{"formula": "MgSiN2", "sg": "Pna21", "case": "temperature: 300", "xc": "Boltzmann equation in PET-MAD, on a structure that the potential relaxed and DFT didn't", "mean lattice thermal conductivity κL at 300 K (BTE, machine learning potential) [W/mK]": 48.56, "largest principal value of the lattice thermal conductivity tensor at 300 K (machine learning interatomic potential, phonon BTE) [W/mK]": 49.73, "lattice thermal conductivity along the least conductive direction at 300 K (BTE, machine-learned potential) [W/mK]": 46.42, "MLIP-based Boltzmann-transport lattice thermal conductivity anisotropy (highest/lowest direction) at 300 K": 1.07, "MLIP-BTE average κ_lat at 300 K with no isotope scattering [W/mK]": 50.60, "average phonon linewidth-to-frequency ratio at 300 K from the Boltzmann transport equation with a machine-learned interatomic potential [%]": 0.47}